Computed values

DFT-LDA gives Cu3Sn [Pm-3m] (remark: doubtful: it includes the strain energy of another functional's geometry) a formation energy of 0.04 eV per atom. In experiments on Cu3Sn (ε), the formation enthalpy is -33 kJ/mol, or -0.085 eV/atom (298 K).
PET-OMat-S (machine-learned potential) gives Fe4TeSe3S4 [Cm] a formation energy of -0.34 eV per atom.
r2SCAN meta-GGA predicts that Ga substituting for Hg in HgZnS2 [P-4m2] (1 in 8) has a lattice constant a of 3.972 Å, a lattice constant c of 5.701 Å, a mean distance from the doped site to its 4 nearest neighbours of 2.325 Å and a change in volume per atom of -0.325 %.
DFT (PBEsol) predicts that Pt4NiAl2Co3 [Amm2] has a density of states within about 0.4 eV of the Fermi level of 0.944 states/eV per atom, a spin polarisation near the Fermi level of -49.71 %, a shear modulus (Hill average) of 99.73 GPa, a Young's modulus (Hill average) of 260.2 GPa, a highest zone-centre vibration of the computed cell of 330.0 cm⁻¹ and a largest spin moment on one atom of 1.750 μB.